Formula; Space group; Case; Functional; Work function φ [eV]
intermetallic LiPt2Al(1 1 3) slab; P4/mmm, no. 123; -; r2SCAN; 4.5
intermetallic Fe2CoPt(1 0 2) slab; P4/mmm, no. 123; -; r2SCAN; 4.5
intermetallic PtBe(2 0 1) slab; P2_13, no. 198; -; r2SCAN; 5.0
LaRh4Si4; I4/m; (100) surface; r2SCAN; 3.3